Sr3Te2S (P-3m1) was studied in r²SCAN and r²SCAN+rVV10, where its largest ωLO among the polar modes equals 241 cm-1.